- h-boron nitride, complex of substitutional Be on the B site and substitutional Be on the B site, at the measured lattice, charge 0, spin 1, about C1 symmetry, nucleus: B with 3 N at 1.40 to 1.47 Å, 3.13 Å from the atom with the most spin: HSE06 (remark: in a test radical the isotropic part was over 25% off the all-electron value) principal ¹¹B hyperfine coupling constant of smallest magnitude -8.05 MHz, principal ¹¹B hyperfine coupling constant with the second-largest absolute value -11.6 MHz, ¹¹B hyperfine tensor eigenvalue of largest magnitude -15.2 MHz, core-polarization contribution to the ¹¹B isotropic hyperfine coupling constant 1.90 MHz